With HSE06 with spin–orbit coupling, we obtain for electrons in the conduction band of Mg₂ZnN₂ [I4/mmm] a Seebeck coefficient at 300 K (doping 1e+18 per cm³) of -508 μV/K, a Seebeck coefficient at 300 K (doping 1e+19 per cm³) of -312 μV/K, a Seebeck coefficient at 300 K (doping 1e+20 per cm³) of -135 μV/K and a Seebeck coefficient at 300 K (doping 1e+21 per cm³) of -37 μV/K. With r²SCAN, we obtain for Hf(SO₄)₂ [Pnma] a rms displacement at 298 K (O, a) of 0.108 Å, a rms displacement at 298 K (O, b) of 0.111 Å and a rms displacement at 298 K (O, c) of 0.116 Å.